Computed values

Compound & System & Functional & Number of vacant Al sites left & Number of vacant F sites left & Number of atoms left out of place (interstitial, shifted or on another element's site) & Number of atoms that took a like atom's site & Final distance of the struck atom from its site [Å] \\
\hline
aluminum trifluoride (AlF$_3$) & F knock-on, α-AlF$_3$ structure, PKA bonded to 2 Al, 176-atom cell, T = 0 K, PKA direction [0.76 0.24 -1 0.91], 28° off the closest bond direction, path passing 0.7 Å from the F atom 5.0 Å downstream, one run with E$_{PKA}$ = 46.9 eV & r2SCAN molecular dynamics & 0.00 & 1 & 2 & 0.00 & 4.0 \\